Calculations on K2NbO6Ru [P4/mmm, #123] with HSE yield a magnetization M of 0.3 μB/atom.